According to rev-vdW-DF2, atomic H adsorbed on Al/Ir-terminated IrAl(110) precovered with 11.7 F per nm² (1.02 nm² cell) (remark: the surface itself rearranges; the layer has a lower arrangement that the search missed; may include a further rebuilding of the surface) has a shortest H–Ir bond length between adsorbate and surface of 1.62 Å.